Compound & Symmetry & System & Functional & Remark & Result \\
\hline
amorphous Ga-Zn oxide (Ga:Zn = 1:5) & - & Zn atom (neighbours O at 1.93, 2.01, 2.14 and 2.18 Å; nearest metal Zn at 2.96 Å; 2.03 Å from the defect) at an O vacancy (charge +1; the missing O was bonded to 4 Zn; nearest metals Zn at 2.0 Å, Zn at 2.0 Å, Zn at 2.1 Å, Zn at 2.2 Å and Zn at 2.8 Å) & r2SCAN & a learned potential made the glass; it may ionize in a larger cell; this form is never the stable one in HSE06 & local s spin magnetization inside the PAW sphere 0.004 electrons; n$_p$↑ − n$_p$↓ within the atomic PAW sphere 0.003 electrons; d-projected spin population within the atomic PAW sphere 0.008 electrons \\
Ba-substituted m-phase HfO$_2$ (P21/c) with a Ba cation fraction of 6.25% and a compensating O-vacancy fraction of 3.12% & - & stress-free, Hf$_{30}$Ba$_2$O$_{62}$ SQS supercell, one configuration & HSE06 & not checked against measurements & computed bandgap (counting any defect levels) 5.17 eV \\
Si(001)-(2×1) surface terminated with hydrogen except at the reaction site & - & gain peak (mostly the Ge-H stretch of GeH bonded to Ge and two Si) in the infrared difference spectrum (after less before, reacting groups only, field normal to the surface, 20 cm-1 line width) of the step Cl* + H* → HCl(g) (with one atom from each of two neighbouring top atoms that aren't dimerised (GeH-Cl and GeH-H); each site atom also has an outer H), cell area 2.4 nm² & r2SCAN+rVV10 & not checked against measurements; this method's intensities are noisy on Si and Ge, and weak ones by twofold or more; the product may have lower forms & height-matched single-line IR intensity gained per simulation cell 49 km/mol \\
cubic ordered Mg$_{0.5}$Cd$_{0.5}$Ag & Fm$\bar{3}$m, #225 & - & RPBE + Boltzmann transport with electron-phonon scattering & the same calculation in r2SCAN missed its lab check & resistivity due to electron-phonon scattering at 295 K 5.31 μΩ·cm; phonon-limited electron mean free path at 295 K, calculated as ρλ divided by the phonon-limited resistivity 18.3 nm \\
Ru(chd)(CO)2 adsorbed on Al-terminated RuAl(100) & - & chd: 1,3-cyclohexadiene & rev-vdW-DF2 & - & shortest Ru-Al distance (adsorbate Ru, surface Al) 2.64 Å; shortest adsorbate-surface Ru-Ru bond length 3.06 Å; shortest C-Al distance (adsorbate C, surface Al) 2.52 Å; longest Ru–C bond in the adsorbed species 2.46 Å; r$_{max}$(C–C), adsorbate-internal bonds 1.54 Å; length of the C–O bond in the adsorbed state 1.18 Å \\
amorphous 2:1:1 indium-gallium-zinc oxide & - & In atom (bonded to 5 O; 2.75 Å from the defect) at an O vacancy (charge 0; the missing O was bonded to 3 In and 1 Ga; nearest metals In at 1.5 Å, In at 1.9 Å, Ga at 2.4 Å, In at 2.8 Å and Zn at 3.2 Å) & r2SCAN & such values missed their lab check, which had only other elements; a learned potential made the glass; includes a lasting rearrangement of the glass & ¹¹⁵In quadrupolar coupling constant C_Q 152 MHz; electric field gradient asymmetry parameter 0.81 \\
extra O atom at an interstitial site near the amorphous HfO$_2$/amorphous SiO$_2$ interface & - & interface 2, 0.7 Å inside the a-SiO$_2$, the 0 charge state binding to 1 Hf and 1 Si, the -2 state to 2 Hf and 1 Si & HSE06 & one site in one model; its depth differs with its charge; this method missed its lab check & isotropic O-17 hyperfine coupling constant of the atom with the largest spin density, charge state -1 -55.2 MHz \\
monoclinic InGaZnO$_4$ & P2/m, #10 & defect pair of an Al-on-Zn substitution and a native O interstitial (Al$_{Zn}$–O$_{i}$), Ga/Zn row ordering, 0 charge state, spin-1/2, near-C1 symmetry & PBEsol on HSE06 geometries & this charge is never the stable one & spin population summed over all Al atoms -0.01 electrons; spin population summed over all Ga atoms 0.01 electrons; spin population summed over all In atoms 0.00 electrons; spin population summed over all O atoms 0.98 electrons; spin population summed over all Zn atoms 0.02 electrons \\
wurtzite GaN alloyed with Gd at 33.3% of the cation sites & - & (0001) monodomain film, in-plane biaxial strain 0%, a single quasi-random Ga$_{32}$Gd$_{16}$N$_{48}$ configuration & r2SCAN+rVV10 & - & clamped-ion contribution to the piezoelectric constant e33 -0.87 C/m2; e33, ionic part 2.46 C/m2; elastic constant C33 without internal-strain relaxation 335 GPa \\
amorphous In-Zn mixed oxide with a molar In-to-Zn ratio of 1:1 & - & In atom (bonded to 5 O; to 4 O without the defect; 1.88 Å from the defect) at an O vacancy (charge +2; the missing O was bonded to 3 In; nearest metals In at 1.9 Å, In at 2.1 Å, In at 2.6 Å, Zn at 2.9 Å and Zn at 3.3 Å) & r2SCAN & such values missed their lab check, which had only other elements; a learned potential made the glass & ¹¹⁵In quadrupolar coupling constant C_Q 358 MHz; electric field gradient asymmetry parameter 0.46 \\
amorphous In-Zn mixed oxide with a molar In-to-Zn ratio of 2:1 & - & In atom (bonded to 6 O; 3.68 Å from the defect) at an O vacancy holding one H (charge +1; as H on metal; the missing O was bonded to 3 In and 1 Zn; nearest metals Zn at 2.2 Å, In at 2.2 Å, In at 2.3 Å, In at 2.3 Å and Zn at 3.4 Å) & LAK on r2SCAN geometries & such values missed their lab check, which had only other elements; a learned potential made the glass & ¹¹⁵In quadrupolar coupling constant C_Q 215 MHz \\
the gas-phase reaction SbH2(NH2) → SbH + NH3 & - & - & ωB97M-V//PBE0-D3(BJ) & not checked against measurements & enthalpy change of the reaction at 298 K 65.4 kJ/mol; Gibbs energy change on reaction at 298 K and 1 bar 30 kJ/mol; Gibbs energy change on reaction at 500 K and 1 bar 5 kJ/mol; Gibbs energy change on reaction at 700 K and 1 bar -18 kJ/mol \\
gaseous RuO3 & - & name: ruthenium trioxide & PBE0-D3(BJ)//ωB97X-D3(BJ) & not checked against measurements; the double hybrid and the other functionals disagree & adiabatic ionisation energy 10.86 eV; vertical electron detachment energy of the anion 3.30 eV \\
clean α-Al$_2$O$_3$(0001) surface & - & ordered monolayer of the alcohol C4H10O (R-OH → RO* + H*, R = butyl, H* on a surface anion), 2.56 molecules/nm², 1 per cell & rev-vdW-DF2 & - & number of gauche defects in the chains 0 per cell; average number of bonds to the surface 1 per molecule; d(O_mol–Al_surf) 1.72 Å \\
the gas-phase reaction GeMe3(vinyl) → GeHMe3 + C2H2 & - & - & transition-state theory on ωB97M(2)//PBE0-D3(BJ) & not checked against measurements & log10 of the high-pressure-limit rate constant in s⁻¹ at 200 °C -26.8; log10 of the high-pressure-limit rate constant in s⁻¹ at 300 °C -19.8; log10 of the high-pressure-limit rate constant in s⁻¹ at 400 °C -14.8 \\
amorphous In-Ga-Zn oxide (In:Ga:Zn = 3:1:1) & - & O atom (bonded to 3 In and 1 Ga at 1.95 to 2.25 Å), defect-free, quenched sample 4 & LAK on r2SCAN geometries & such values missed their lab check; a learned potential made the glass & ¹⁷O quadrupolar coupling constant C_Q 2.40 MHz \\
gaseous InMe2(AsH3) & - & name: (arsine)dimethylindium & PBE0-D3(BJ)//ωB97X-D3(BJ) & not checked against measurements & ionization energy without geometry relaxation 6.18 eV; adiabatic ionisation energy 5.28 eV; vertical electron affinity (VEA) 0.60 eV; EA (adiabatic) 1.12 eV; vertical electron detachment energy of the anion 1.53 eV \\
Ga$_2$O$_3$ etching in water (cluster Ga(OH)$_2$(H$_2$O)-OGa(OH)$_2$(H$_2$O), Ga-O bond broken by 2 HF) & - & via initial addition of the incoming ligand to the metal, 1 M etchant as a preformed complex, 3 added explicit waters & PBE0-D3(BJ)/SMD//B3LYP-D4 & this method missed its lab check; the metal has fewer neighbors than in many solids, so may react far more easily than its film; the metal may hold too few waters; ωB97M-V's barriers on metals are below measured ones; forms with a further bridge, which can be much lower, were left out & Gibbs free energy of activation ΔG‡ at 25 °C for the greatest climb from the reactants or any previously reached minimum 42.0 kJ/mol; per-bond log10 TST rate (rate in s⁻¹) for 1 M preassociated etchant at T = 25 °C 5.4 \\
gas-phase DI channel e⁻ + GaF$_2$Br → 2e⁻ + GaFBr⁺ + F & - & - & B2GP-PLYP-D3(BJ)//ωB97X-D3(BJ) & not checked against measurements & thermochemical threshold at 0 K 13.52 eV \\
α-cristobalite SiO$_2$(101) slab terminated by 2.4 Me3SiO and 2.4 OH groups per nm² of surface & - & B atom (bonded to 3 Cl, and to O of the surface) of intact adsorbed BCl3, adsorbed at a surface density of 0.61 × 10¹⁴ per cm² & r2SCAN ΔSCF on r2SCAN+rVV10 geometries & not checked against measurements; one of several forms of this termination; at best metastable, as a reacted form is lower & B 1s core-level shift with respect to B bound to 3 Cl atoms in gaseous BCl$_3$ -1.62 eV; initial-state term of ΔE$_B$(B 1s) relative to B attached to 3 Cl in BCl$_3$ gas -0.60 eV; core-hole screening part of the B 1s CLS relative to B coordinated to 3 Cl in an isolated BCl$_3$ molecule -1.02 eV \\
freestanding ZrO$_2$ membrane with (010) faces and 6 cation layers, derived from the polar oIII polymorph (Pca2_1) & - & P ∥ c, 3 H$_2$O(ads) per face, 27 Å² cell & r2SCAN+rVV10 & not checked against measurements & percent change in the distance between cation planes 1 and 2 with respect to the bulk (counting inward from each surface and averaging the two) -1.8 %; percent change in the distance between cation planes 2 and 3 with respect to the bulk (counting inward from each surface and averaging the two) 0.1 %; percent change in the distance between cation planes 3 and 4 with respect to the bulk (counting inward from each surface and averaging the two) -0.5 % \\
a single Hf adatom on monolayer MoS2 & - & - & r2SCAN+rVV10 & the adatom is metastable, as it's lower once it enters or rearranges the surface & d$_{min}$(adatom–S) at the lowest-energy adsorption site 2.27 Å; adsorption height at the most stable site, measured from the clean surface's topmost atom 1.19 Å; QTAIM (Bader) charge at the minimum-energy site 1.68 e; absolute value of the Hirshfeld-projected spin moment on the adatom, most stable site 0.00 μB \\
gas-phase reaction Be(OH)2 → Be(OH) + OH & - & - & PBE0-D3(BJ) & - & Be-O internuclear distance to the outgoing ligand in the undissociated reactant 1.425 Å; Σ(Wiberg-Mayer bond orders) to the leaving ligand 0.44; compliance-based force constant of the bond that breaks 444 N/m; Σq_Bader over the atoms of the leaving ligand, reactant state -0.87 e; D$_e$ (frozen fragment geometries) 567 kJ/mol \\
bare wurtzite ZnO(10-10) & - & reaction ZnCl2* + THF(g) → ZnCl2(THF)* at a top Zn atom (originally bonded to 3 O), 1.34 nm² cell & r2SCAN+rVV10 & not checked against measurements; a state may be metastable & ligand-uptake reaction energy -1.01 eV \\
gaseous SiI(CH3)3 & - & 10 Pa partial pressure, N$_2$ buffer gas at 100 Pa & unimolecular rate theory on r2SCAN-D4//PBE0-D3(BJ) & the same calculation in ωB97M-V missed its lab check on main-group rates; faster routes may be missing & log10 of the total rate of unimolecular breakdown in one step, in s⁻¹, at 100 °C -25.8; log10 of the total rate of unimolecular breakdown in one step, in s⁻¹, at 200 °C -16.7; log10 of the total rate of unimolecular breakdown in one step, in s⁻¹, at 300 °C -11.0; log10 of the total rate of unimolecular breakdown in one step, in s⁻¹, at 400 °C -7.2; thermal decomposition temperature, defined by k = 0.01 s⁻¹ for total one-step unimolecular decomposition 590 °C \\
gaseous PdO & - & name: palladium monoxide & PBE0-D3(BJ)//ωB97X-D3(BJ) & not checked against measurements & ionization energy without geometry relaxation 8.89 eV; adiabatic ionisation energy 8.85 eV; vertical electron affinity (VEA) 1.54 eV; EA (adiabatic) 1.55 eV; vertical electron detachment energy of the anion 1.54 eV \\
tetragonal YRu$_4$Sn$_6$ & I$\bar{4}$2m, #121 & r2SCAN-relaxed structure & r2SCAN+SOC + Boltzmann transport with a constant relaxation time & the same calculation in r2SCAN missed its lab check on Hall coefficients for a constant mean free path & weak-field ordinary Hall coefficient at 295 K with the magnetic field along the a axis 4.30 ×10⁻¹⁰ m³/C; low-field ordinary R$_H$ (295 K, H ∥ c) 18.0 ×10⁻¹⁰ m³/C; ordinary Hall effect (OHE) coefficient averaged over orientations at 295 K (weak field, negative for electrons) 8.88 ×10⁻¹⁰ m³/C \\
the 180° domain wall on (10-10) in wurtzite Al0.917Ga0.083N & - & the zigzag inversion boundary IDB*, one random arrangement of 216 sites & HSE06 on r2SCAN+rVV10 geometries & not checked against measurements & γ$_{DW}$ 254 mJ/m²; average domain wall migration barrier per unit area for a one-step advance of a flat wall 552 mJ/m² \\
single Ir adatom on monolayer h-BN & - & unreacted on the surface & r2SCAN+rVV10 & this method missed its lab check & −E$_{ads}$, relative to the free atom (positive for stable adsorption) 1.06 eV \\
cubic NiAl & Pm$\bar{3}$m, #221 & free-standing (111) slab, 1.73 nm thick,, 21 atomic layers thick, Al-terminated top and bottom, current in the [10$\bar{1}$] direction at 300 K & r2SCAN & not checked against measurements & Sharvin conductance per unit width with E$_F$ shifted by -0.2 eV 16.3 G₀/nm; Sharvin conductance per unit width with E$_F$ shifted by -0.1 eV 16.2 G₀/nm; Sharvin conductance per unit width with E$_F$ shifted by +0.1 eV 16.1 G₀/nm; Sharvin conductance per unit width with E$_F$ shifted by +0.2 eV 14.8 G₀/nm \\
tetragonal TiAlN$_2$ & I4$_1$/amd, #141 & vacancy-mediated migration of Cu, ordered-alloy cell, substitutional defect at N as a complex with a N monovacancy & optB86b-vdW on r2SCAN geometries & not checked against measurements & solute–vacancy binding energy (positive = attractive) 0.78 eV \\
orthorhombic Ru$_2$Si & Pnma, #62 & 0.2 at.% Ru-rich & r2SCAN + transition-state theory with r2SCAN vibrations & this method missed its lab check on diffusion in compounds; a lower path may exist & activation energy for net-transport (non-tracer) diffusion of whole formula units along the c axis at 300 °C 4.57 eV; log10 D$_c$ of whole formula units (D$_c$ in cm²/s, net transport along c, not tracer) at 100 °C -58.9; log10 D$_c$ of whole formula units (D$_c$ in cm²/s, net transport along c, not tracer) at 300 °C -37.5; log10 D$_c$ of whole formula units (D$_c$ in cm²/s, net transport along c, not tracer) at 400 °C -31.5; pre-exponential factor of the net-transport (non-tracer) diffusion coefficient of whole formula units along the c axis 500 cm²/s; ΔV* of the net-transport diffusivity of whole formula units (not tracer), along c 0.57 atomic volumes \\